DFT results

HSEsol run on HfTa5Mo6 (0 0 1) (Immm), slab thickness = 6.8 Å finished: electron work function = 4.92 eV
r2SCAN+rVV10+SOC run on BaAgAuS2 (C2/m), Cu at the Au position (Cu_{Au}), 1/6 substitution (remark: doubtful: it includes the strain energy of another functional's geometry) finished: substitutional energy = -0.19 eV
r2SCAN+SOC run on TaNbNi (1 0 0) (Fddd), slab thickness = 5.0 Å finished: density of states within about 0.2 eV of the Fermi energy = 1.179 states/eV per atom
DFT-PBEsol run on Ti4GeN3 (P63/mmc) finished: density of states within about 0.4 eV of the Fermi energy = 0.452 states/eV per atom, Hill-averaged shear modulus G_H = 141.2 GPa, Young's modulus (Voigt–Reuss–Hill average) = 350.7 GPa, C11 = 402.1 GPa, C12 = 141.1 GPa, C13 = 141.2 GPa
HISS run on La2Zn4SnGe3 (C222), Al at the Ge position (Al_{Ge}) (4-fold site), 1/9 substitution finished: density of states within about 0.4 eV of the Fermi energy = 0.305 states/eV per atom
HSE06+D3(BJ) run on Ga8Te4SeS3 (Pm), P at the Te position (P_{Te}) (site 4 of 4), 1/8 substitution finished: theoretical width of the largest electronic gap close to E_F = 1.188 eV, theoretical energy gap between occupied and unoccupied states = 0.000 eV
rVV10 run on Hf3S4Se2 (P31m), 2D sheet, thickness of 2 layers finished: electron affinity = 5.17 eV
r2SCAN+D3(BJ) run on TiCu2Al (Fm-3m) finished: density of states within about 0.2 eV of the Fermi energy = 0.385 states/eV per atom, average Fermi velocity = 5.471 10⁵ m/s